| Compound | Space group | System | Method | Remark | Result |
|---|---|---|---|---|---|
| KNa2AlH6 | R3 | element: Na, temperature: 600, vacancies: 2 | PET-MAD corrected by r²SCAN, by classical dynamics | an upper limit | log₁₀ Dtr of Na (or upper bound) at 600 K for a vacancy fraction of 2% on its sublattice (classical MD, DFT-corrected potential) -6.76 cm²/s; logarithm of the sodium ion conductivity (or its upper limit) at 600 K with 2% vacancies on the sodium sublattice -1.84 log₁₀ of S/cm |
| NaCaScBr6 | Fdd2 | element: Na, temperature: 600, vacancies: 2 | PET-MAD corrected by r²SCAN+rVV10, by classical dynamics | an upper limit | log₁₀ Dtr of Na (or upper bound) at 600 K for a vacancy fraction of 2% on its sublattice (classical MD, DFT-corrected potential) -5.44 cm²/s; logarithm of the sodium ion conductivity (or its upper limit) at 600 K with 2% vacancies on the sodium sublattice -1.13 log₁₀ of S/cm |
| Na3TbCl6 | R-3 | element: Na, temperature: 600, vacancies: 2 | PET-OMat corrected by r²SCAN, by classical dynamics | an upper limit | log₁₀ Dtr of Na (or upper bound) at 600 K for a vacancy fraction of 2% on its sublattice (classical MD, DFT-corrected potential) -6.65 cm²/s; log₁₀ σ_Na (ionic, 600 K, 2% of Na sites vacant, MD with DFT-corrected potential, value or upper limit) -1.80 S/cm |
| Na3YBr6 | P-31c | element: Na, temperature: 600, vacancies: 2 | PET-MAD corrected by r²SCAN+rVV10, by classical dynamics | - | log₁₀ Dtr of Na (or upper bound) at 600 K for a vacancy fraction of 2% on its sublattice (classical MD, DFT-corrected potential) -5.93 cm²/s; logarithm of the sodium ion conductivity (or its upper limit) at 600 K with 2% vacancies on the sodium sublattice -1.08 log₁₀ of S/cm |